- bare NiAl(110), reaction HfCl4 → HfCl3* + Cl*, 0.92 nm² cell, gas at 10 Pa: transition-state theory on optB88-vdW//r2SCAN+rVV10 (remark: r2SCAN+rVV10 missed its lab check on sticking probabilities; the product can fall back, so it assumes a further step that takes 1 s) log10 of the net turnover frequency in s⁻¹ at 150 °C, neglecting competing reactions -4.6, log10 of the net turnover frequency in s⁻¹ at 250 °C, neglecting competing reactions -3.9, log10 of the net turnover frequency in s⁻¹ at 350 °C, neglecting competing reactions -4.9, log10 of the net turnover frequency in s⁻¹ at 450 °C, neglecting competing reactions -5.9
- gas-phase reaction BiH2(NEt2) → BiH + HNEt2: r2SCAN-D4//PBE0-D3(BJ) (remark: not checked against measurements; spin-orbit coupling is treated only roughly) reaction enthalpy at 298 K -27.8 kJ/mol
- the aqueous reaction HF + SiHF2(SiH3) → SiHF3 + SiH4, undissociated molecules at 1 mol/L in pure water, no explicit solvent: ωB97M-V/SMD//B3LYP-D4 (remark: checked against only a few measurements; the continuum hydrates HF too weakly) ΔG at 25 °C -156.7 kJ/mol, ΔE_elec of reaction -151.4 kJ/mol
- elementary step SiCl3I* → SiCl3* + I* at the Ni/Si-terminated (111) surface of NiSi: harmonic transition-state theory on rev-vdW-DF2 (remark: this method missed its lab check on barriers) log10 of the forward rate constant in s⁻¹ at 200 °C 8.0, log10 of the forward rate constant in s⁻¹ at 300 °C 8.8, log10 of the forward rate constant in s⁻¹ at 400 °C 9.4, log10 of the backward rate constant in site⁻¹ s⁻¹ at 300 °C and unit coverages -5.5, log₁₀ of the surface reaction probability per collision from the gas phase at 300 °C -3.3
- bixbyite-type In2O3(111) with 6.8 HBr per nm² adsorbed on the clean surface, 1.78 nm² cell: RPBE//r2SCAN+rVV10 (remark: a rebuilt layer, which a real surface needn't reach) surface-modification-induced change in vacuum level relative to the electrostatic potential at the slab center 1.54 eV
- (001)-oriented polar orthorhombic Hf0.5Zr0.5O2 (space group Pca2_1) between short-circuited molybdenum-terminated MoN(0001) electrodes, 8 cation planes thick, ordered alloy, NiAs-type MoN strained to fit the film, abrupt single-domain model, polarization counted from cubic fluorite, at the interface that the polarization points toward: r2SCAN+rVV10 (remark: not checked against measurements; the electrode is strained by up to 8.1%) areal density of O(film)–Mo(electrode) contacts 7.6 per nm², d_min(O_film–Mo_electrode) 2.10 Å, ⟨d⟩ of O(film)–Mo(electrode) contacts 2.11 Å, areal density of Zr(film)–Mo(electrode) contacts 15.1 per nm², d_min(Zr_film–Mo_electrode) 2.88 Å, ⟨d⟩ of Zr(film)–Mo(electrode) contacts 3.26 Å
- gas-phase dissociative ionization e⁻ + GeMe2(vinyl) → GeMe(vinyl)⁺ + CH3 + 2 e⁻: r2SCAN-D4//ωB97X-D3(BJ) (remark: not checked against measurements) thermochemical threshold at 0 K 9.71 eV
- Si dangling bond (backed by three Si) with added SH near the interface of HfO2 on Si(001), 0.6 Å into the Si from interface 1, the upper (001) face of Si against HfO2: r2SCAN (remark: one site in one model; shallow levels aren't counted; a lower structure may be missing) stable charge state throughout the Si band gap 0.00 e
- reaction of [VOF2(OH)(H2O)2] with HF in water to give [VOF3(H2O)2] and H2O: ωB97M-V/SMD//B3LYP-D4 with 12 explicit outer waters plus a DLPNO-CCSD(T) correction found without them (remark: not checked against measurements, and ωB97M-V/SMD's mean absolute error on binding constants is 1.8 log units; a species may have a lower form) log10(K_eq) at T = 25 °C 1.2
- the gas-phase reaction Hf(MeCp)2(CH3)2 + cyclo[NHSiH2NHSiH2] → Hf(cyclo[NSiH2NHSiH2])(MeCp)2(CH3) + CH4, second reactant: a molecular model of a silazane ring of two Si; surface modeled: silicon nitride: transition-state theory with Eckart tunneling on PW6B95-D3(BJ)//ωB97X-D3(BJ) (remark: not checked against measurements; a structure keeps a stray imaginary mode) log10 of the high-pressure-limit rate constant (cm³ molecule⁻¹ s⁻¹) at 100 °C -22.0, log10 of the high-pressure-limit rate constant (cm³ molecule⁻¹ s⁻¹) at 200 °C -21.0, log10 of the high-pressure-limit rate constant (cm³ molecule⁻¹ s⁻¹) at 300 °C -20.3, log10 of the high-pressure-limit rate constant (cm³ molecule⁻¹ s⁻¹) at 400 °C -19.7
- Si(100)-(2×1):F with one F per dimer atom, etch step (*Si)2(*SiF)Si• + FNO(g) → (*Si)2(*SiF)SiF + NO(g) (the dangling bond taking F from FNO), 1.18 nm² cell: r2SCAN+rVV10 (remark: its k-points omit Γ, so the gap may be too wide) vacuum-referenced highest occupied eigenvalue of the slab prior to the step -6.46 eV, energy of the lowest unoccupied state of the initial slab, referenced to vacuum -5.38 eV
- hexagonal La2O3, C_La, in its lowest form at each charge: HSE06 (remark: the same atoms are lower as another defect; the supercell may bias an open shell's anisotropy; not checked against measurements) (+1/-3) charge transition level above the VBM at -1.5% hydrostatic volume change 4.108 eV, (+1/-3) charge transition level above the VBM at +1.5% hydrostatic volume change 4.007 eV, (+1/-3) charge transition level above the VBM at -2% biaxial strain in the (001) plane 4.202 eV, (+1/-3) charge transition level above the VBM at +2% biaxial strain in the (001) plane 3.828 eV, (+1/-3) charge transition level above the VBM at -1% strain under uniaxial stress along [100], most favorable defect orientation 4.033 eV, (+1/-3) charge transition level above the VBM at +1% strain under uniaxial stress along [100], most favorable defect orientation 4.019 eV
- interstitial H in amorphous Ga-Zn oxide (Ga:Zn = 1:5), 150-atom sample no. 6: HISS (remark: a learned potential made the glass; the activation energy is too high, to judge by measurements) percolation barrier for migration, referenced to the deepest site, charge +1 1.62 eV
- CaAu2Ge2 (I4/mmm, #139), r2SCAN structure: r2SCAN + Boltzmann transport with a constant mean free path (remark: this method missed its lab check; the bands' parts of the mean Hall coefficient nearly cancel, so unequal scattering could change even its sign) ordinary R_H (B ∥ a, B → 0, 295 K) 1.58 ×10⁻¹⁰ m³/C, low-field ordinary Hall coefficient R_H at 295 K for B ∥ c -0.743 ×10⁻¹⁰ m³/C, orientation-averaged normal Hall coefficient at 295 K (low field, negative for n-type conduction) 0.805 ×10⁻¹⁰ m³/C
- anatase-phase TiO2 in which 1 Ba and 2 Ta replace Ti atoms in a cell of 8 formula units, lowest arrangement found, stress-free, space group P2: r2SCAN+rVV10 (remark: not checked against measurements) smallest lattice constant 3.828 Å, middle value of the three lattice constants 3.828 Å, longest cell parameter 10.913 Å, cell volume per formula unit 39.97 Å^3, maximum ionic displacement relative to the ideal sites 0.93 Å
- substrate-free HfO2 film 6 cation layers thick, cut parallel to the (111) plane of the monoclinic P21/c crystal, bare: r2SCAN+rVV10 (remark: not checked against measurements) surface formation energy (mean of both faces) 1.73 J/m², energy with respect to the bulk monoclinic (P21/c) phase 437.7 meV per cation, unsigned vacuum potential jump ΔV_vac between opposite faces 0.00 eV
- reaction AlH3Cl* + Cu* → AlH2Cl* + CuH* on Cu(111): r2SCAN+rVV10//rev-vdW-DF2 (remark: the same calculation in rev-vdW-DF2 missed its lab check; the saddle is only one stage's, and another may be higher; DFT didn't follow the whole path) transition-state energy relative to the separately adsorbed reactants 0.19 eV
- gaseous CuCl(thf)⁻, doublet, in loosely held pieces, anion of: chloro(tetrahydrofuran)copper: ωB97X-D3(BJ) Cu–Cl interatomic distance 2.224 Å, Cu–O interatomic distance 5.449 Å
- η-Nb3Ni2Si, r2SCAN structure: PBEsol resistivity–mean free path product, constant-λ approximation 25.3 ×10⁻¹⁶ Ω m²
- surface reaction CH2NHCHC_ads → CHNHCHC_ads + H_ads on single-crystal Ni(111): harmonic transition-state theory on r2SCAN+rVV10//rev-vdW-DF2 (remark: the same calculation in rev-vdW-DF2 missed its lab check on barriers) log10 of the forward rate constant in s⁻¹ at 200 °C 9.6, log10 of the forward rate constant in s⁻¹ at 300 °C 10.2, log10 of the forward rate constant in s⁻¹ at 400 °C 10.7, log10 of the backward rate constant in site⁻¹ s⁻¹ at 300 °C and unit coverages 6.9
- reaction Ta(CH3)3Cl2* + AlCl2* → Ta(CH3)3Cl* + AlCl3* on the Al-terminated Al3Ta(110) surface: RPBE//rev-vdW-DF2 (remark: an adsorbed state has a lower form, perhaps behind a barrier; the barrier may be too low, as DFT didn't follow the whole path; no saddle, as the path falls straight to the products) peak energy of the proposed reaction pathway with respect to the separately adsorbed reactants 0.63 eV
- wurtzite AlN (P63mc), Si on N's site, in its lowest form at each charge: r2SCAN (remark: not checked against measurements) lowest eigenvalue of the elastic dipole tensor in charge state 0 (positive for lattice expansion) 19.8 eV, intermediate eigenvalue of the elastic dipole tensor in charge state 0 (positive for lattice expansion) 25.1 eV, highest principal component of the elastic dipole tensor, P_max (charge state 0, positive for expansion of the host) 26.5 eV
- diffusion of the Si vacancy along the Σ5 (310)[001] symmetric tilt grain boundary in fluorite NiSi2: PBEsol (remark: not checked against measurements) point-defect segregation energy from bulk NiSi2 (negative if exothermic) 0.02 eV
- amorphous SiO2 with 4.1 OH per 100 Å² of surface, MoO2Cl2 adsorbed on a full inhibitor layer of (dimethylamino)trimethylsilane (bound by SiMe3(NMe2) + H* → SiC3H9* + C2H7N; 2.8 per nm²), 1.45 nm² cell, gas at 10 Pa: transition-state theory on ωB97M-V//r2SCAN+rVV10 (remark: not checked against measurements; one patch of a glass that a learned potential made; the slab has a lower form; with estimated vibrations) log10 of the equilibrium fractional coverage by the intact molecule at 400 °C, ignoring reactions -9.8